Computed values

## scandium indium aluminum nitride Sc2InAlN4 (#10), strontium-on-scandium substitution (site 1 of 2), ε_biaxial = -0.5%, strain plane (001) in the ordered-cell basis, doping level 1/8
r²SCAN results
remark: doubtful: the moment doesn't fit the electron count, so bands are partly filled on this k-mesh
net spin moment of the cell: 0.850 μB
largest spin moment on one atom: 0.110 μB

## yttrium aluminum nitride YAl3N4 (#65)
PBE results
volume: 10 Å³/atom

## intermetallic LuGa3, thin film exposing the (111) face, ~10 Å thick, outermost Ga replaced by In
PBE results
computed band gap: 0.0 eV

## cristobalite-type boron orthophosphate (#82), tin-on-phosphorus substitution, on 1 of 5 sublattice sites
PW91 results
net spin moment of the cell: 1 μB
largest spin moment on one atom: 0.170 μB

## Si2CGe (R3m), (11-20) surface, 5.0 Å film
LDA results
work function: 5.1 eV

## cadmium mercury zinc sulfide Cd2HgZn2S5 (#160), (11-20) surface, 8.0 Å thin film
r²SCAN results
computed band gap: 2.0 eV

## InAlS3 (R3c), Ge substituting for In, 1 in 6
PBE results
remark: doubtful
net spin moment of the cell: 0.245 μB
largest spin moment on one atom: 0.046 μB

## Ga3As2Sb (P3m1), Sn substituting for Sb, 1 in 4
LDA results
computed gap between filled and empty levels: 0.000 eV

## Sn3Si4 (R3m), Al substituting for Si (site 1 of 8), 12.5% Al
vdW-DF2 results
density of states within about 0.4 eV of the Fermi level: 0.196 states/eV per atom

## barium strontium bismuth chloride BaSrBiCl (#123), (110) surface, 13.2 Å thin film
r²SCAN results
electron affinity: 2.7 eV

## ordered AlP0.5As0.5 (#115), (100) surface, 13.9 Å thin film
HSE06 results
ionization energy: 5.9 eV

## InGaSeTe (#160)
PET-OMat-S (machine-learned potential) results
remark: doubtful: it includes the strain energy of another functional's geometry
energy of formation: -0.4 eV/atom